Calculated properties

r2SCAN+rVV10 predicts that the etch step (*CH2)SiF3 + HCl(g) → *CH3 + SiClF3(g) (HCl breaking the last Si-C back bond) on α-cristobalite SiO2(101) with 4.9 single silanols per nm² (1.63 nm² cell) has a Si-Cl distance at the transition state (a bond that the reaction forms) of 2.41 Å, a C-H distance at the transition state (a bond that the reaction forms) of 1.22 Å, a chlorine–hydrogen separation in the transition state for the bond that breaks of 1.79 angstrom, a silicon–carbon separation in the transition state for the bond that breaks of 2.03 angstrom and a lower bound on the magnitude of the TS imaginary frequency of 301 cm⁻¹.
DFT-HSE06 predicts that a complex of S incorporated on the O sublattice and Ag incorporated on the Zn sublattice in ZnO (zinc(II) oxide) (charge-state-specific ground-state geometry) (remark: not checked against measurements) has an Ω_rel at q = 0 of 17.6 Å^3, a biaxial strain coefficient of the formation energy, (001) plane, tensile strain positive, charge state q = 0 of -250 meV/% and a formation energy change per unit tensile strain under [100] uniaxial stress, defect charge 0 of -71 meV/%.
DFT-r2SCAN predicts that an H-occupied O vacancy in amorphous In-Sn oxide with In:Sn = 1:1 (charge state -1, H bonded to Sn (1.78 Å), closest O 2.33 Å away from H) (remark: a learned potential made the glass; this method's wavenumbers just missed their lab check) has a harmonic ν_max of H of 1641 cm⁻¹ and a Bader net charge on hydrogen of -0.45 e.
r2SCAN ΔSCF on r2SCAN+rVV10 geometries predicts that a C atom (in a molecule with no bond to the surface; bonded to 3 H and C; one of 3 alike) of intact adsorbed (3-aminopropyl)triethoxysilane on β-Si3N4 (0001) facet functionalized with NH2 at 6.0/nm² and NH at 6.0/nm² (at a coverage of 0.67/nm²) (remark: its lab check passed, but had no case like this) has a BE(C 1s) relative to E_vac of the surface prior to adsorption (single-line experimental calibration) of 289.49 eV.
DFT-r2SCAN predicts that an O atom (bonded to 4 Zn; to 3 Zn without the defect; 2.79 Å from the defect) at interstitial H (charge -1; as H on metal; nearest metals Zn at 1.6 Å, Zn at 1.7 Å, Ga at 3.3 Å, Zn at 3.4 Å and Zn at 3.5 Å) in a-GaZnO (Ga:Zn = 1:5) (remark: such values missed their lab check; a learned potential made the glass; usually not the lowest form at this charge; includes a lasting rearrangement of the glass) has a ¹⁷O NMR quadrupolar coupling parameter C_Q of 1.38 MHz and a quadrupolar asymmetry of 0.71.
harmonic transition-state theory on rev-vdW-DF2 gives the reaction Ru(Me-amd)2(CO)2* + H* → Ru(Me-amd)(CO)2* + HMe-amd* on Ru(0001) precovered with 5.0 H per nm² (1.59 nm² cell, HMe-amd: N,N'-dimethylacetamidine, Me-amd: N,N'-dimethylacetamidinate) (remark: this method missed its lab check on clean surfaces' barriers; the barrier may be far too high, as the path may not begin at the reactant's lowest pose; the saddle has no imaginary mode on a rigid slab; the search may have missed a lower arrangement of the layer; the barrier may be too low, as DFT didn't follow the whole path; DFT didn't follow the whole path; may be too fast, as any rise to the separated fragments isn't counted) a log10 of the forward rate coefficient in s⁻¹ per surface site at 200 °C, for unit coverages of the reactants of -2.9, a log10 of the forward rate coefficient in s⁻¹ per surface site at 300 °C, for unit coverages of the reactants of 0.2 and a log10 of the forward rate coefficient in s⁻¹ per surface site at 400 °C, for unit coverages of the reactants of 2.4.
transition-state theory on RPBE//r2SCAN+rVV10 gives the etch step (*Ge)(*GeH)2Ge(OH) + H2O(g) + H2O(g) → (*Ge)(*GeH)Ge(OH)2 + *GeH2 + H2O(g) (H2O breaking the Ge-Ge chain bond, with a second H2O as the proton's relay) on slab of Ge(110) whose top-layer atoms are each capped with one H (in-plane cell area of 1.36 nm²) (remark: r2SCAN+rVV10 missed its lab check on barriers; a lower path may exist) a log base 10 of the per-second reaction rate constant of the adsorbed species at 25 °C of -32.4 and a log base 10 of the per-second reaction rate constant of the adsorbed species at 250 °C of -13.7.
rev-vdW-DF2 with HSE06 band edges gives Sr incorporated on the Sc sublattice in cubic scandium(III) oxide [Ia-3] (Wyckoff 8a site with 6 O neighbours, mean distance 2.12 Å, chemical potentials set to the elemental phases) (remark: a lower state may be missing; not checked against measurements) a formation energy (EF = Eg/2) of 3.27 eV and a defect charge state q (EF at midgap) of -1 e.
G0W0@ωB97X-D3(BJ)//ωB97X-D3(BJ) predicts that gaseous PbO (name: lead monoxide) has an ionisation energy of occupied level 1, counted from the highest, degenerate levels grouped of 9.5 eV.
PBEsol on HSE06 geometries predicts that As incorporated on the O sublattice in bixbyite indium sesquioxide (charge +2, spin 1/2, about C1 symmetry, nucleus: In with 5 O at 2.09 to 2.24 Å and 1 As at 2.76 Å, 2.76 Å from the atom with the most spin) (remark: this charge is never the stable one; the isotropic part lacks core polarization) has an isotropic hyperfine coupling constant a_iso for ¹¹⁵In of 37.2 MHz and an anisotropic ¹¹⁵In hyperfine interaction constant b (A∥ = a + 2b) of 17.8 MHz.
PBE0-D3(BJ)//ωB97X-D3(BJ) gives the gas-phase dissociation SbCl3(NMe3) → SbCl3 + NMe3 (remark: not checked against measurements) a bond dissociation energy (BDE) at 0 K of 0.65 eV.
rev-vdW-DF2 gives ScBr3 adsorbed on Al/Sc-terminated Al3Sc(111) precovered with 10.3 H per nm² (1.16 nm² cell) a ΔWF on adsorption of 0.80 eV and a highest harmonic wavenumber of the adsorbate of 262 cm⁻¹.
DFT-HSE06 gives Pt incorporated on the Hf sublattice in HfZrO4 (hafnium zirconate) [Pc] (polar orthorhombic phase, Hf and Zr in alternate (001) planes, charge -1, spin 1/2, about C1 symmetry, nucleus: Hf with 7 O at 2.06 to 2.25 Å, 3.57 Å from the atom with the most spin) a spin density integrated over the atom's Voronoi cell of 0.000 electrons.
r2SCAN+rVV10 on rev-vdW-DF2 geometries gives an ordered monolayer of the carboxylic acid C9H18O2 (R-COOH → RCOO* + H*, R = octyl, H* on a surface anion) on uncoated MgO(100) substrate (molecular coverage 4.55 nm⁻², 2 per periodic cell) (remark: this kind of calculation missed its lab check; such changes were mostly too negative) a vacuum level shift ΔE_vac on coating, excluding band bending of 1.09 eV.
rev-vdW-DF2 predicts that an ordered monolayer of the phosphonic acid C6H7O3P (R-PO(OH)2 → RPO3H* + ½ H2, R = phenyl) on (111) face of bare rhodium (remark: this kind of calculation missed its lab check) has an energetically most favorable coverage on a per-molecule basis (out of 3.22, 4.02 and 4.6) of 4.02 molecules/nm².
a mean-field microkinetic model on rev-vdW-DF2 (worse than guessing on published processes) predicts that thermal ALD of ZrSi2 on Si-terminated ZrSi2(021) (axes c < a < b) from ZrBr4, then Si2Cl6, then H2 (doses: 10 Pa for 2 s then 100 Pa for 10 s then 100 Pa for 10 s, with 5 s purges) (remark: this model missed its lab check; some by-products' volatility is assumed; no growth of ZrSi2; that may be false, as this functional puts deposition too far uphill; not yet steady) has a net Si GPC at 300 °C of 0.00 atoms/nm² and a net Zr GPC at 300 °C of -0.0056 atoms/nm².